Task: estimate the r2SCAN+rVV10 result for a neutral Ga atom on Al's site in clean AlN(10-10) surface (in-plane supercell area 1.23 nm²) (remark: this method missed its lab check).
Answer: E_seg (layer 6 → top layer), negative if favorable -0.33 eV, segregation energy from the 6th to the 2nd atomic layer, negative if favorable 0.09 eV, ΔE_seg from layer 6 to layer 3, negative when the atom prefers layer 3 -0.04 eV and energy change on moving the atom from the sixth to the fourth layer -0.01 eV

Q: What does r2SCAN+rVV10 give for adsorbed HfCl4 on clean anatase-TiO2(101) (molecularly adsorbed at 0.86 per nm²)?
A: The slab deformation energy is 1.91 eV, the adsorbate contribution to the deformation energy is 3.01 eV, the ΔE_int of the deformed adsorbate and slab is -7.57 eV, the non-local dispersion part of the adsorption energy is -0.64 eV, the ΔZPE_ads is 0.04 eV and the highest-frequency harmonic mode of the adsorbate is 386 cm-1.

Q: What does HSE06 on r2SCAN geometries give for the intrinsic stacking fault on (111) in CdTe (F-43m) (under 3% tensile strain along the plane's normal, counting the work against that constant stress) (remark: not checked against measurements)?
A: The fault energy per unit area is 6.8 mJ/m².

Task: estimate the rev-vdW-DF2 result for cyclo[CH(O)CH2CH2CHCHCH]* → chd* + O* on W(110) (chd: 1,3-cyclohexadiene) (remark: this method missed its lab check).
Answer: activation energy from the adsorbed reactant 0.28 eV